DFT results

EAM (force field) predicts that PdNiAu6 (I4/mmm) has a c44 of 51.29 GPa, a Poisson's ratio (Voigt–Reuss–Hill average) of 0.406, a speed of sound (longitudinal, polycrystalline) of 3.498 km s⁻¹, a S-wave velocity of the polycrystalline material of 1.391 km s⁻¹ and a θD^el of 186.1 K.